First-principles data

| formula | space group | system | theory | remark | result |
|---|---|---|---|---|---|
| amorphous In-Ga-Zn oxide (In:Ga:Zn = 3:1:2) | - | Zn atom (neighbours O at 1.97, 2.00, 2.04, 2.11 and 2.13 Å; nearest metal In at 3.10 Å; 2.47 Å from the defect) at interstitial H (charge +1; as a hydroxyl; nearest metals Zn at 2.3 Å, Zn at 2.5 Å, Zn at 2.8 Å, Ga at 3.1 Å and Zn at 3.1 Å) | r²SCAN | such values missed their lab check; a learned potential made the glass | nuclear quadrupole coupling constant C_Q of ⁶⁷Zn 22.7 MHz; electric field gradient asymmetry parameter 0.49 |
| oxidation of the Si-Si bond in the silicon cluster model SiH(SiH3)2-SiH3 by H2O2 in aqueous solution | - | 1 further explicit water, etchant at 1 mol/L, an alternative to the lowest path found, one-step oxidation | r2SCAN-D4/SMD//B3LYP-D4 | this method missed its lab check | Gibbs energy of activation at 25 °C taken as the largest increase from the reactants or any preceding minimum 129.2 kJ/mol |
| first activated complex formed as HF splits the titanium–oxygen bond of Ti(OH)2F-OTi(OH)3 (a cluster mimicking TiO2) in aqueous solution | - | 3 further explicit waters, etchant at 1 mol/L, a path on which the metal first binds the new group; at this point: Ti-F forms | B3LYP-D4/C-PCM | - | Ti–O distance to the leaving group 1.799 Å; magnitude of the imaginary vibrational frequency 133 cm⁻¹; internuclear distance of the nascent Ti–F bond 2.740 Å; angle between the forming bond and the leaving-group bond 81 ° |
| HfZrO4 (HZO) | #7 | Al_{Zr}–La_{Hf}, polar orthorhombic phase, Hf and Zr in alternate (001) planes, charge -1, spin 1/2, about C1 symmetry, nucleus: Hf with 7 O at 2.05 to 2.27 Å, 2.11 Å from the atom with the most spin | PBEsol on HSE06 geometries | this charge is never the stable one; the isotropic part lacks core polarization | isotropic hyperfine coupling constant of ¹⁷⁷Hf -16.3 MHz; ¹⁷⁷Hf dipolar HFC A_dip (A∥ = A_iso + 2A_dip) 0.40 MHz |